First-principles data

With r2SCAN+rVV10, we obtain for a vacuum-separated Hf0.5Zr0.5O2 (001) slab containing 4 cation planes and constructed from the non-centrosymmetric orthorhombic structure (space group Pca2_1) (polar c axis, alternating Hf/Zr planes, (1×2) surface cell, 1 O²⁻ added to the positive face and as many removed from the negative face per 53 Å²) (remark: not checked against measurements; it may have no barrier to the lower form; only metastable) an in-plane surface stress τ in the direction of the 5.04 Å cell vector (positive in tension) of -0.02 N/m, a surface stress component perpendicular to the 5.04 Å axis (positive in tension) of 0.65 N/m and an unsigned shear surface stress along the cell's 5.04 Å side of 1.36 N/m.